Calculated properties

Pd3Cu2Al in Cmmm / r²SCAN / plasma frequency 5.16 eV / Fermi-surface rms average of vF 7.09 ×10⁵ m/s / product of electrical resistivity ρ and carrier mean free path λ 14.0 ×10⁻¹⁶ Ω m² / minimum plasma energy ħω_p 4.84 eV / max. plasma freq. 5.54 eV / product of resistivity and electron mean free path along the most favourable axis 11.8 ×10⁻¹⁶ Ω m²
YMgPd6 in P4/mmm / r²SCAN / plasma frequency 4.42 eV / Fermi-surface rms average of vF 3.72 ×10⁵ m/s / product of electrical resistivity ρ and carrier mean free path λ 11.5 ×10⁻¹⁶ Ω m² / minimum plasma energy ħω_p 4.18 eV / max. plasma freq. 4.53 eV / product of resistivity and electron mean free path along the most favourable axis 11.2 ×10⁻¹⁶ Ω m²
LaNiPdSb2 in P4/nmm / r²SCAN / plasma frequency 3.71 eV / Fermi-surface rms average of vF 5.94 ×10⁵ m/s / product of electrical resistivity ρ and carrier mean free path λ 22.2 ×10⁻¹⁶ Ω m² / minimum plasma energy ħω_p 2.94 eV / max. plasma freq. 4.05 eV / product of resistivity and electron mean free path along the most favourable axis 18.2 ×10⁻¹⁶ Ω m²
V3F10 in Pmma / r2SCAN+U / plasma frequency 1.08 eV / Fermi-surface rms average of vF 1.51 ×10⁵ m/s / product of electrical resistivity ρ and carrier mean free path λ 67.2 ×10⁻¹⁶ Ω m² / minimum plasma energy ħω_p 0.18 eV / max. plasma freq. 1.61 eV / product of resistivity and electron mean free path along the most favourable axis 31.7 ×10⁻¹⁶ Ω m²
CaTiNi2 in P4/mmm / r²SCAN / plasma frequency 4.20 eV / Fermi-surface rms average of vF 4.01 ×10⁵ m/s / product of electrical resistivity ρ and carrier mean free path λ 12.0 ×10⁻¹⁶ Ω m² / minimum plasma energy ħω_p 3.12 eV / max. plasma freq. 4.64 eV / product of resistivity and electron mean free path along the most favourable axis 10.4 ×10⁻¹⁶ Ω m²
AcThTe6 in Amm2 / r2SCAN+rVV10 / plasma frequency 5.52 eV / Fermi-surface rms average of vF 13.5 ×10⁵ m/s / product of electrical resistivity ρ and carrier mean free path λ 21.9 ×10⁻¹⁶ Ω m² / minimum plasma energy ħω_p 0.23 eV / max. plasma freq. 6.76 eV / product of resistivity and electron mean free path along the most favourable axis 14.6 ×10⁻¹⁶ Ω m²
Sc6NiSb2 in P-62m / r²SCAN / plasma frequency 2.25 eV / Fermi-surface rms average of vF 2.55 ×10⁵ m/s / product of electrical resistivity ρ and carrier mean free path λ 26.1 ×10⁻¹⁶ Ω m² / minimum plasma energy ħω_p 1.53 eV / max. plasma freq. 3.24 eV / product of resistivity and electron mean free path along the most favourable axis 13.3 ×10⁻¹⁶ Ω m²
CaPt3Si in I4mm / r²SCAN / plasma frequency 3.18 eV / Fermi-surface rms average of vF 5.74 ×10⁵ m/s / product of electrical resistivity ρ and carrier mean free path λ 31.4 ×10⁻¹⁶ Ω m² / minimum plasma energy ħω_p 3.16 eV / max. plasma freq. 3.22 eV / product of resistivity and electron mean free path along the most favourable axis 29.5 ×10⁻¹⁶ Ω m²
L12 Ni3Cu / r²SCAN / plasma frequency 6.58 eV / Fermi-surface rms average of vF 4.62 ×10⁵ m/s / product of electrical resistivity ρ and carrier mean free path λ 6.24 ×10⁻¹⁶ Ω m² / spin polarization of the current 32 %
Zr2Pt9Al in P4/mmm / r²SCAN / plasma frequency 2.76 eV / Fermi-surface rms average of vF 3.79 ×10⁵ m/s / product of electrical resistivity ρ and carrier mean free path λ 27.5 ×10⁻¹⁶ Ω m² / minimum plasma energy ħω_p 2.47 eV / max. plasma freq. 2.89 eV / product of resistivity and electron mean free path along the most favourable axis 25.0 ×10⁻¹⁶ Ω m²
Pu5Ir3 in I4/mcm / r²SCAN / plasma frequency 1.07 eV / Fermi-surface rms average of vF 0.79 ×10⁵ m/s / product of electrical resistivity ρ and carrier mean free path λ 37.8 ×10⁻¹⁶ Ω m² / minimum plasma energy ħω_p 1.04 eV / max. plasma freq. 1.12 eV / product of resistivity and electron mean free path along the most favourable axis 33.4 ×10⁻¹⁶ Ω m²
Zr4RuCu3 in P4/mmm / r²SCAN / plasma frequency 3.91 eV / Fermi-surface rms average of vF 3.26 ×10⁵ m/s / product of electrical resistivity ρ and carrier mean free path λ 11.5 ×10⁻¹⁶ Ω m² / minimum plasma energy ħω_p 3.83 eV / max. plasma freq. 4.07 eV / product of resistivity and electron mean free path along the most favourable axis 11.0 ×10⁻¹⁶ Ω m²